First-principles data

r2SCAN predicts that a Ga atom (bonded to 4 O; 3.83 Å from the defect) at an O vacancy (charge 0; the missing O was bonded to 1 In and 2 Ga; nearest metals In at 1.6 Å, Ga at 1.7 Å, Ga at 2.4 Å, Ga at 3.2 Å and Ga at 3.7 Å) in a-In-Ga-O (cation ratio In:Ga = 1:2) (remark: not checked against measurements; a learned potential made the glass; with the core hole its sign may differ) has an initial-state Ga 1s core-level binding energy shift relative to the Ga average in the defect-free film of 0.33 eV and an initial-state Ga 1s core-level binding energy shift relative to the same atom in the defect-free structure of -0.03 eV. r2SCAN gives a Ga atom (neighbours O at 1.78, 1.82, 1.87 and 1.95 Å; nearest metal Ga at 2.75 Å; 2.37 Å from the defect) at an O vacancy (charge +2; the missing O was bonded to 1 In and 2 Ga; nearest metals Ga at 2.4 Å, In at 2.5 Å, Ga at 2.5 Å, Zn at 2.9 Å and Zn at 3.3 Å) in amorphous mixed oxide of indium, gallium and zinc in the atomic proportions 1:3:2 (remark: not checked against measurements; a learned potential made the glass; without the cell's charged background, about 0.2 eV higher per unit of positive charge; with the core hole its sign may differ) an initial-state Ga 1s core-level binding energy shift relative to the Ga average in the defect-free film of 0.40 eV and an initial-state Ga 1s core-level binding energy shift relative to the same atom in the defect-free structure of 0.54 eV. r2SCAN gives a Ga atom (bonded to 4 O and 1 H; to 4 O without the defect; 1.78 Å from the defect) at an O vacancy with one H 3.1 Å away (charge -1; as H on metal; the missing O was bonded to 2 Ga and 1 Zn; the metals nearest to the vacant site are In at 1.8 Å, Zn at 2.1 Å, Ga at 2.7 Å, In at 3.0 Å and Ga at 3.1 Å) in amorphous mixed oxide of indium, gallium and zinc in the atomic proportions 1:1:2 (remark: not checked against measurements; a learned potential made the glass; it may ionize in a larger cell; metals trap two of the electrons, and in HSE06 such forms are almost never as stable as charge +1; without the cell's charged background, about 0.2 eV higher per unit of positive charge; with the core hole its sign may differ) an initial-state Ga 1s core-level binding energy shift relative to the Ga average in the defect-free film of 0.30 eV and an initial-state Ga 1s core-level binding energy shift relative to the same atom in the defect-free structure of 0.11 eV. r2SCAN gives a Ga atom (bonded to 5 O; 3.64 Å from the defect) at interstitial H (charge -1; as H on metal; nearest metals Ga at 1.5 Å, Ga at 2.6 Å, Ga at 2.9 Å, In at 2.9 Å and Ga at 3.0 Å) in a-In-Ga-O (cation ratio In:Ga = 1:1) (remark: not checked against measurements; a learned potential made the glass; usually not the lowest form at this charge; includes a lasting rearrangement of the glass; without the cell's charged background, about 0.2 eV higher per unit of positive charge; with the core hole its sign may differ) an initial-state Ga 1s core-level binding energy shift relative to the Ga average in the defect-free film of -0.19 eV and an initial-state Ga 1s core-level binding energy shift relative to the same atom in the defect-free structure of -0.08 eV. r2SCAN gives a Ga atom (bonded to 5 O; 3.18 Å from the defect) at interstitial H (charge +1; as a hydroxyl; nearest metals In at 2.5 Å, In at 2.6 Å, In at 2.8 Å, Ga at 2.8 Å and In at 3.1 Å) in a-In-Ga-O (cation ratio In:Ga = 2:1) (remark: not checked against measurements; a learned potential made the glass; without the cell's charged background, about 0.2 eV higher per unit of positive charge; with the core hole its sign may differ) an initial-state Ga 1s core-level binding energy shift relative to the Ga average in the defect-free film of 0.12 eV and an initial-state Ga 1s core-level binding energy shift relative to the same atom in the defect-free structure of 0.08 eV. r2SCAN gives a Ga atom (bonded to 5 O; 3.60 Å from the defect) at an O vacancy (charge 0; the missing O was bonded to 3 Ga; nearest metals Ga at 1.5 Å, Ga at 1.9 Å, Ga at 2.2 Å, Ga at 3.1 Å and Zn at 3.4 Å) in a-Ga-Zn-O (cation ratio Ga:Zn = 2:1) (remark: not checked against measurements; a learned potential made the glass; includes a lasting rearrangement of the glass; with the core hole its sign may differ) an initial-state Ga 1s core-level binding energy shift relative to the Ga average in the defect-free film of 0.03 eV and an initial-state Ga 1s core-level binding energy shift relative to the same atom in the defect-free structure of -0.16 eV. r2SCAN gives a Ga atom (bonded to 4 O; 3.50 Å from the defect) at an O vacancy holding one H (charge -1; as H on metal; the missing O was bonded to 3 Ga; nearest metals Ga at 1.8 Å, Ga at 1.8 Å, Ga at 2.6 Å, Ga at 3.4 Å and Ga at 3.5 Å) in a-In-Ga-O (cation ratio In:Ga = 1:5) (remark: not checked against measurements; a learned potential made the glass; metals trap two of the electrons, and in HSE06 such forms are almost never as stable as charge +1; includes a lasting rearrangement of the glass; without the cell's charged background, about 0.2 eV higher per unit of positive charge; with the core hole its sign may differ) an initial-state Ga 1s core-level binding energy shift relative to the Ga average in the defect-free film of 0.05 eV and an initial-state Ga 1s core-level binding energy shift relative to the same atom in the defect-free structure of -0.04 eV. r2SCAN gives a Ga atom (bonded to 4 O; 3.84 Å from the defect) at an O vacancy (charge +2; the missing O was bonded to 1 Ga and 3 Zn; nearest metals Zn at 2.3 Å, Zn at 2.8 Å, Zn at 3.3 Å, Zn at 3.3 Å and Zn at 3.6 Å) in a-Ga-Zn-O (cation ratio Ga:Zn = 1:2) (remark: not checked against measurements; a learned potential made the glass; includes a lasting rearrangement of the glass; without the cell's charged background, about 0.2 eV higher per unit of positive charge; with the core hole its sign may differ) an initial-state Ga 1s core-level binding energy shift relative to the Ga average in the defect-free film of -0.10 eV and an initial-state Ga 1s core-level binding energy shift relative to the same atom in the defect-free structure of 0.03 eV.